Calculated properties

According to r2SCAN with HSE06 band edges, Gd on Hf's site in HfO2 (P42/nmc) (remark: the host's gap may be too narrow; the carriers probably lie mostly on the host's atoms; set by a bond between the host's own atoms, which hardly bind the guest; this method missed its lab check; 4f levels left out) has a (-1/+1) transition level above the valence band of 1.33 eV and a (-1/+1) transition level below the conduction band of 5.03 eV. At the optB88-vdW on rev-vdW-DF2 geometries level, an ordered monolayer of the amine C4H11N (R-NH2 → RNH2*, R = butyl) on adsorbate-free Ru(10-10) surface (3.49 molecules per nm², 2 per cell) (remark: not checked against measurements) shows an energy change per molecule on reaction of the gas with the uncoated surface (negative if energy is released) of -1.69 eV. At the r2SCAN on HSE06 geometries level, substitutional Sc on the Zr site complexed with substitutional Y on the Zr site (Sc(Zr)–Y(Zr)) in monoclinic ZrO₂ (charge -1, spin 1/2, about C1 symmetry, nucleus: Zr with 7 O at 2.06 to 2.29 Å, 4.88 Å from the atom with the most spin) (remark: this charge is never the stable one; the isotropic part is numerically unsure by about 3 MHz; the isotropic part lacks core polarization; in a test radical the isotropic part was over 25% off the all-electron value) shows a ⁹¹Zr Fermi contact term A_iso of -1.09 MHz. At the dielectric-dependent r2SCAN hybrid on r2SCAN geometries level, B_Si at the vacancy-type Frank partial in Si (No. 227) (Burgers vector 1/3⟨111⟩, line along ⟨110⟩, fault plane (111), core structure: 5/7 ring, with every atom fourfold, one defect per 15.4 Å of line) (remark: the same calculation in r2SCAN missed its lab check) shows a defect–dislocation interaction energy at defect charge q = -1, with attraction counted as positive of 0.75 eV. According to harmonic transition-state theory on rev-vdW-DF2, the reaction CH3CH2OH* → CH3CH2O* + H* on Ir(111) precovered with 1.9 (EtCp) per nm² (1.61 nm² cell) (remark: this method missed its lab check on clean surfaces' barriers) has a log10 of the forward rate constant in s⁻¹ at 200 °C of 5.7, a log10 of the forward rate constant in s⁻¹ at 300 °C of 6.7, a log10 of the forward rate constant in s⁻¹ at 400 °C of 7.4 and a log10(k_rev/s⁻¹) at 300 °C, per site at unit coverages of 8.8. At the DFT-PBEsol level, the band of the bend of CH bonded to two C and Mg (mixed with the C-C stretch of CH bonded to two C and Mg; the highest in wavenumber of 4 such; 2 modes per cell) at the reacting site after the step O-SiMe3* + MgCp2 → O-Mg(C5H5)* + Si(C5H5)Me3 (earlier: SiMe3(NMe2) binds at O-H and loses NMe2 as HNMe2) on low-cristobalite SiO₂(101) (single-silanol coverage: 4.9 nm⁻²) (1.6 nm² cell) (remark: not checked against measurements; the product may have lower forms) shows an integrated IR absorption intensity per cell, polarised along the surface normal of 0.6 km/mol. At the DFT-HSE06 level, substitutional Ag on the Zn site complexed with a H interstitial defect (Ag(Zn)–Hᵢ) in ZnO (charge +1, spin 1/2, about Cs symmetry, nucleus: O with 4 Zn at 1.99 to 2.00 Å, 2.99 Å from the atom with the most spin) (remark: sensitive to the k-mesh) shows an isotropic ¹⁷O hyperfine constant A_iso of -3.75 MHz, a ¹⁷O anisotropic HFCC A_aniso (A∥ = A_iso + 2A_aniso) of -1.72 MHz, an oxygen-17 quadrupole coupling constant (QCC) of -0.64 MHz, a η_EFG of 0.88, a spin density integrated over the atom's Voronoi cell of 0.009 electrons and a l = 0 projected spin population in the atom's PAW sphere of 0.001 electrons. At the LAK ΔSCF on r2SCAN geometries level, a Zn atom (with a share of the trapped electrons; neighbours O at 1.87, 2.00 and 2.49 Å; nearest metal Zn at 2.48 Å; 1.58 Å from the defect) at an O vacancy with one H 3.8 Å away (charge -1; as H on metal; the missing O was bonded to 1 In, 1 Ga and 2 Zn; the metals nearest to the vacant site are Zn at 1.6 Å, In at 1.6 Å, Zn at 2.1 Å, Zn at 2.4 Å and Ga at 2.9 Å) in In-Ga-Zn oxide (amorphous, 1:1:4 metal atomic ratio) (remark: not checked against measurements; a learned potential made the glass; it may ionize in a larger cell; metals trap two of the electrons, and in HSE06 such forms are almost never as stable as charge +1; without the cell's charged background, about 0.2 eV higher per unit of positive charge) shows a Zn 2p core-level shift (CLS) from the mean Zn binding energy in the pristine film of 0.01 eV. According to r2SCAN on HSE06 geometries, substitutional C on the O site complexed with substitutional Ti on the In site (C(O)–Ti(In)) in bixbyite In₂O₃ (No. 206) (charge +2, spin 1/2, on the In site with 6 O at a mean 2.19 Å, about C1 symmetry, nucleus: In with 5 O at 2.12 to 2.16 Å, 3.46 Å from the atom with the most spin) has a ¹¹⁵In nuclear quadrupole coupling constant of 229 MHz and a spin density integrated over the atom's Voronoi cell of 0.006 electrons. According to HISS, interstitial oxygen in amorphous indium gallium zinc oxide (In:Ga:Zn = 2:1:2) (at a site where it rests at charge 0 as a peroxide ion, with O bonded to Ga at 1.88 Å, In at 2.24 Å, and O bonded to In at 2.19 Å, In at 2.24 Å) (remark: a learned potential made the glass; not checked against measurements, and a related check on crystals missed; a single hole may be bound too weakly; one site in one model; includes a lasting rearrangement of the glass; a lower form of another sort isn't counted) has a (-1/0) acceptor level below the conduction band of 0.69 eV, a (-2/-1) double acceptor level below the conduction band of 1.72 eV, a (-1/0) acceptor level above the valence band of 2.48 eV and a (-2/-1) double acceptor level above the valence band of 1.45 eV. At the r2SCAN + one-dimensional multiphonon theory with HSE06 coupling level, substitutional P on the C site complexed with interstitial C (P(C)–Cᵢ) in 4H-SiC (No. 186) (on the hexagonal site of C, net spin 1 μB at charge 0 and 0 μB at charge -1) (remark: such values missed their lab check badly, and real capture can be far faster) shows an electron capture cross-section σ_n at room temperature via direct multiphonon emission, defect charge q = 0 before capture of 1.4e-15 cm². At the DFT-PBEsol level, the band of the antisymmetric W-O stretch of O bonded to Mo and two W (one mode per cell) at the reacting site after the step MoO2Cl2 → MoO2Cl* + Cl* on bare tungsten (110) substrate (1.1 nm² cell) (remark: such values missed their lab check in r2SCAN+rVV10; the product may have lower forms) shows a harm. freq. of 326 cm^-1.